Crystal & Symmetry & Case & Method & Remark & N↑ − N↓ in the atom's Voronoi cell [electrons] \\
\hline
silicon (Si) & - & Ni$_{\mathrm{Si}}$ center, charge -1, spin 1/2, about Cs symmetry, nucleus: Si with 1 Ni at 2.24 Å and 3 Si at 2.30 to 2.38 Å, 2.24 Å from the atom with the most spin & r²SCAN on HSE06 geometries & not the lowest state that a search found; the ground state is unsure & 0.011 \\
4H-SiC & P63mc & Ga on Si's site, 4H polytype, charge 0, spin 1/2, on the hexagonal site of Si, about C1 symmetry, nucleus: C with 4 Si at 1.89 to 1.91 Å, 2.98 Å from the atom with the most spin & r²SCAN on HSE06 geometries & - & 0.065 \\